A surface Ru atom (bonded to 9 Ru, and to C of the adsorbate; 0.1 Å above the adsorbate-free surface's top heavy atom; one of 2 alike) beside intact adsorbed CF2 on bare Ru(0001) (coverage 0.99 per nm²) was studied in r2SCAN+rVV10, where its shortest Ru-Ru bond distance equals 2.63 Å, its Ru-Ru bond length (max) equals 2.75 Å and its substrate–adsorbate bond distance d(Ru–C) equals 2.06 Å.